DFT results

Compound & Symmetry & System & Method & Remark & Result \\
\hline
an O vacancy with 2 N in place of 2 O beside it near the interface of amorphous Al2O3 on amorphous InGaZnO4 & - & 2.4 Å into the amorphous InGaZnO4 from interface 1 & TASK & one site in one model; shallow levels aren't counted; a nearby site is lower; a lower state of another sort isn't counted; the defect moves or rebonds away from this site; includes a wider rearrangement of the stack & stable charge with the Fermi level at the VBM of amorphous InGaZnO4 4 e; stable charge with the Fermi level at the CBM of amorphous InGaZnO4 0.00 e \\
gas-phase dissociative ionization e⁻ + GaH3(NCMe) → GaH2(NCMe)⁺ + H + 2 e⁻ & - & NCMe: acetonitrile & B2GP-PLYP-D3(BJ)//ωB97X-D3(BJ) & not checked against measurements & thermochemical threshold energy at 0 K 8.70 eV \\
SnO$_{2}$(110) (rutile, fluorinated, F coverage 9.3 nm⁻²) & - & reaction SnH* + 3 F* → Sn vacancy + SnHF3(g) at a top Sn atom (originally bonded to 5 O and 1 F), surface area of 1.29 nm² per cell & rev-vdW-DF2//r²SCAN+rVV10 & not checked against measurements; a state may be metastable; sensitive to the slab's thickness & desorption energy of the etch product 4.43 eV \\
monoclinic (P21/c) ZrO2 with Ti on 12.5% of the cation sites & - & clamped to the polar phase's (001) plane at 0% biaxial strain, in its own lowest orientation, one quasi-random Zr28Ti4O64 cell & r²SCAN+rVV10 & - & volume per cation site 34.14 Å³; mean in-plane stress (positive if tensile) 0.4 GPa \\
wz-Al$_{0.75}$Sc$_{0.25}$N with a cation-site Y concentration of 8.33% & - & (0001) epitaxial film, -2% biaxial strain, alloy modeled by one Al$_{32}$Sc$_{12}$Y$_{4}$N$_{48}$ SQS & PBEsol & the same calculation in HSE06 missed its lab check & calculated band gap (counting any defect levels) 3.29 eV \\
Si4O5N2 on Si(001) & - & Si dangling bond (backed by three Si, a model of the Pb1 centre) with added SH near the interface, 1.1 Å into the Si from interface 2 & HSE06 & one site in one model; one charge is only metastable; a lower structure may be missing; the passivant also bonds to other atoms; this method missed its lab check & transition level above valence band of Si (+2/+1) -0.27 eV \\
hydroxylated m-ZrO$_{2}$(-111), bridging OH coverage 4.5 nm⁻² & - & HfCl4 adsorbed on a full inhibitor layer of bis(dimethylamino)dimethylsilane (bound by SiMe2(NMe2)2 + H* → SiC4H12N* + C2H7N; 2.3 per nm²), A = 1.33 nm² per cell & optB88-vdW//r²SCAN+rVV10 & not checked against measurements; the reference layer relaxed to a lower form & molecular adsorption energy (negative if bound) -0.47 eV \\
gas-phase reaction HfCpCl3 + Si(OH)(NH2)3 → Hf(OSi(NH2)3)Cl3 + CpH & - & second reactant: a molecular model of a silanol on nitride; surface modeled: silicon nitride & PW6B95-D3(BJ)//ωB97X-D3(BJ) & not checked against measurements; the new group bends back onto the metal, which a surface may not allow & reaction enthalpy at 298 K -20.5 kJ/mol \\
transition state of the gas-phase reaction Zr(N(CH3)2)4 + cyclo[NHSiH2NHSiH2] → Zr(NHSiH2NHSiH2N(CH3)2)(N(CH3)2)3 & - & singlet path, step 2 of 2; second reactant: a molecular model of a silazane ring of two Si; surface modeled: silicon nitride & ωB97X-D3(BJ) & - & Zr-N distance (bond that the reaction breaks) 2.30 Å; Zr-N Mayer bond order (bond that the reaction breaks) 0.43; Si-N distance (bond that the reaction breaks) 1.88 Å; Si-N Mayer bond order (bond that the reaction breaks) 0.73; Zr-N distance (bond that the reaction forms) 2.36 Å; Zr-N Mayer bond order (bond that the reaction forms) 0.36 \\
amorphous indium gallium oxide with an atomic In:Ga ratio of 2:1 & - & In atom (with a share of the trapped electrons; neighbours O at 2.19, 2.25, 2.27, 2.31 and 2.34 Å; nearest metal In at 2.97 Å; 4.12 Å from the defect) at interstitial H (charge -1; as a hydroxyl; nearest metals In at 2.4 Å, In at 2.6 Å, In at 2.7 Å, In at 2.8 Å and Ga at 3.1 Å) & r²SCAN ΔSCF & not checked against measurements; a learned potential made the glass; metals trap two of the electrons, and in HSE06 such forms are almost never as stable as charge +1; without the cell's charged background, about 0.2 eV higher per unit of positive charge & core-level In 3d binding-energy shift (relative to its element's mean in the defect-free film) -0.20 eV \\
Ru adatom on free-standing graphene with a divacancy having 4 edge C atoms substituted by N & - & - & r²SCAN+rVV10 & this method missed its lab check & binding energy (at its deepest site, against the free atom, positive if bound) 7.07 eV; energy relative to the free atom (at the transition state for passing through) -7.05 eV; energy relative to bulk Ru (at its deepest site) -0.39 eV; energy relative to bulk Ru (at the transition state for passing through) -0.37 eV; energy relative to an adatom on the pristine sheet (at its deepest site) -5.63 eV; energy relative to an adatom on the pristine sheet (at the transition state for passing through) -5.61 eV \\
Re$_{3}$P$_{4}$ (rhenium phosphide) & No. 12 & r2SCAN-relaxed structure, b < c < a & r²SCAN + Boltzmann transport with a constant mean free path & not checked against measurements & transverse orbital magnetoresistance Δρ/ρ (averaged over three axes, with field times mean free path at 100 T nm) 1.2 %; transverse orbital magnetoresistance Δρ/ρ (averaged over three axes, with field times mean free path at 1000 T nm) 31 %; longitudinal orbital magnetoresistance Δρ/ρ (averaged over three axes, with field times mean free path at 100 T nm) 0.81 %; longitudinal orbital magnetoresistance Δρ/ρ (averaged over three axes, with field times mean free path at 1000 T nm) 22 % \\
a-InGaZnO$_{4}$ (cooling rate 3 K/ps) & - & Zn atom (neighbours O at 1.96, 2.01, 2.07, 2.15 and 2.16 Å; nearest metal Ga at 2.71 Å; 2.9 Å from the defect) at interstitial H (charge +1; as a hydroxyl; nearest metals In at 2.6 Å, Zn at 2.6 Å, In at 2.6 Å, Ga at 2.7 Å and Zn at 2.9 Å) & LAK ΔSCF on r²SCAN geometries & not checked against measurements; a learned potential made the glass; includes a lasting rearrangement of the glass; without the cell's charged background, about 0.2 eV higher per unit of positive charge & core-level Zn 2p binding-energy shift (relative to its element's mean in the defect-free film) -0.20 eV \\
Ni$_{2}$TaTeSe & No. 62 & DFT-r2SCAN optimised structure, b$_{0}$ < a$_{0}$ < c$_{0}$ & LAK & without dispersion, so weakly bound layers or chains may lie too far apart & ballistic conductance per area (across the (111) plane) 0.410 ×10¹⁵ S/m² \\
the gas-phase protolysis MoO2I2 + HCl → MoO2ClI + HI & - & - & transition-state theory with Eckart tunneling on r²SCAN-D4//ωB97X-D3(BJ) & the same calculation in ωB97M-V missed its lab check on rates & log10 of the rate constant in cm³ molecule⁻¹ s⁻¹ (100 °C, high-pressure limit) -20.1; log10 of the rate constant in cm³ molecule⁻¹ s⁻¹ (200 °C, high-pressure limit) -18.7; log10 of the rate constant in cm³ molecule⁻¹ s⁻¹ (300 °C, high-pressure limit) -17.7; log10 of the rate constant in cm³ molecule⁻¹ s⁻¹ (400 °C, high-pressure limit) -16.9 \\
a-Al$_{2}$O$_{3}$ slab with 7.2 surface OH per nm² & - & W(CO)6 adsorbed on a full inhibitor layer of aniline (bound by aniline + OH* → C6H6N* + H2O; 4.5 per nm²), less one molecule per cell,, A = 1.11 nm² per cell & transition-state theory on r²SCAN+rVV10 & not checked against measurements; one patch of a glass that a learned potential made; the slab has a lower form; with estimated vibrations & Arrhenius activation energy of molecular desorption (250 °C) 0.37 eV; log10 of the prefactor of molecular desorption in s⁻¹ (250 °C) 16.5; log10 of the rate constant of molecular desorption in s⁻¹ (150 °C) 12.1; log10 of the rate constant of molecular desorption in s⁻¹ (250 °C) 13.0 \\